Crystal	Space group	System	Functional	Remark	Zr-91 spin-dipolar hyperfine constant A_dip (A∥ = A_iso + 2A_dip) [MHz]
monoclinic ZrO2	P21/c	Hf on Zr's site next to La on Zr's site, charge 0, spin 1/2, about C1 symmetry, nucleus: Zr with 7 O at 2.01 to 2.35 Å, 2.12 Å from the atom with the most spin	PBEsol on HSE06 geometries	a lower, rearranged state exists; the isotropic part lacks core polarization	-1.22
HfZrO4	Pc	Al on Zr's site next to W on Hf's site, polar orthorhombic phase, Hf and Zr in alternate (001) planes, charge -2, spin 3/2, about C1 symmetry, nucleus: Zr with 7 O at 2.02 to 2.41 Å, 3.06 Å from the atom with the most spin	HSE06	hardly checked against measurements for such a metal; the isotropic part lacks core polarization	-0.96